Computed values

- MnIr<sub>3</sub> (space group P6<sub>3</sub>/mmc): r2SCAN theoretical band gap 0.0 eV
- HfRh (space group Immm): r2SCAN nearest neighbours (Hf–Rh) 2.70 Å
- Au$_4$LaMgSn$_2$ (space group R$\bar{3}$m): r2SCAN absorption of a small sphere in water (400 to 700 nm) 16 μm²/μm³, absorption of a small sphere in water (700 to 1350 nm) 3.8 μm²/μm³
- Ta<sub>2</sub>VC<sub>2</sub> (space group C2/m): r2SCAN electrons per atom (filled shells, Ta 5d) 3.8, band centre from the Fermi level (filled shells, Ta 5d) -3.91 eV, electrons per atom (filled shells, V 3d) 3.9, band centre from the Fermi level (filled shells, V 3d) -2.40 eV, electrons per atom (filled shells, C 2p) 3.3, band centre from the Fermi level (filled shells, C 2p) -4.85 eV
- Tl<sub>3</sub>GdS<sub>3</sub> (space group P2<sub>1</sub>/m): r2SCAN+rVV10 largest spin moment within a sphere 6.96 μB
- CaAu<sub>2</sub>ZnAl (space group I-4m2): r2SCAN electrons per atom (filled shells, Au 5d) 9.7, band centre from the Fermi level (filled shells, Au 5d) -5.26 eV, electrons per atom (filled shells, Zn 3d) 10, band centre from the Fermi level (filled shells, Zn 3d) -7.67 eV, electrons per atom (filled shells, Al 3p) 2.7, band centre from the Fermi level (filled shells, Al 3p) -3.52 eV
- La<sub>2</sub>Rh<sub>2</sub>Zn (space group P4/mbm): r2SCAN permittivity at 633 nm (ε1) 1.2, permittivity at 633 nm (ε2) 23
- ScZrFeRu (space group F-43m): r2SCAN reflectance (450 nm) 48 %, reflectance (550 nm) 50 %, reflectance (633 nm) 52 %, reflectance (650 nm) 52 %